DFT results

Compound, Symmetry, System, Method, Remark, Result
In4Al2Ba3, "C2/m, #12", -, PET-OMAD-S (machine-learned potential), -, minimum optical phonon frequency ω_min at the Γ point (imaginary modes negative) 30.00 cm⁻¹
Pt7Y, "Fm-3m, #225", on the lattice of ScPt7, WC, doubtful, N(E) within ~0.2 eV of E_F 0.969 states/eV per atom
CuGaInO4, "R3m, #160", -, r²SCAN+D3(BJ), -, formation enthalpy -1.57 eV/atom
Pd4ZrHf3Ge4, "Pm, #6", -0.5% biaxial strain in the (001) plane, DFT (r2SCAN), -, elastic strain energy 0.767 meV atom⁻¹; average in-plane stress (tensile positive) -1.469 GPa